Computed values

A freestanding sheet of CrBr2 (chromium(II) bromide) [C2/m] (2-layer-thick film) was studied in r²SCAN+rVV10 (remark: not the ground state), where its largest atomic spin magnetic moment equals 3.553 μB.